{"formula": "La3Ru2Zn9", "sg": "C2/m", "case": "Sr substituting for La (17-fold site), 1 in 6", "xc": "BEEF-vdW", "density of states N(E) averaged over approximately E_F ± 0.4 eV [states/eV per atom]": 0.655}
{"formula": "Ta7Ir6", "sg": "R-3m", "case": "(10-11) surface, 4.5 Å film", "xc": "r2SCAN+SOC", "work function φ [eV]": 4.4}
{"formula": "Ti2AgAl3", "sg": "Cmmm", "case": "(0 1 0) face, thickness t = 18.6 Å", "xc": "DFT (LDA)", "work function φ [eV]": 4.4}
{"formula": "CaYZn4", "sg": "Immm", "case": "neutral vacant yttrium site, 24 atoms/cell", "xc": "DFT-r2SCAN", "density of states N(E) averaged over approximately E_F ± 0.4 eV [states/eV per atom]": 0.603}